Calculated properties

We ran ωB97M-V//ωB97X-D3(BJ) on the gas-phase ion-pair formation e⁻ + AlMe2(OEt) → AlMe2⁺ + OEt⁻ + e⁻ (remark: not checked against measurements) and found that its thermochemical reaction threshold ΔE(0 K) is 9.47 eV. We ran r2SCAN-D4//ωB97X-D3(BJ) on the gas-phase electron-impact dissociative ionization e + POF₂ → PF₂⁺ + O + 2e (remark: not checked against measurements) and found that its thermochemical reaction threshold ΔE(0 K) is 14.35 eV.